Computed values

Calculations on vacancy-ordered double perovskite Cs$_2$SnI$_6$ with RPBE yield a ΔH$_f$ of -0.92 eV atom⁻¹.